| Formula | Space group | Case | Method | LDA energy relative to the lower-energy structure reported for its trial [meV/atom] |
|---|---|---|---|---|
| tetragonal aluminum arsenate (AlAsO4) | I4_1md | compare: structure | LDA against the same structure | -90 |
| orthorhombic SrPtGe | Pnma | compare: structure | LDA against the same structure | 66 |
| LiAlH4 | I41/a | compare: structure | LDA against the same structure | 29 |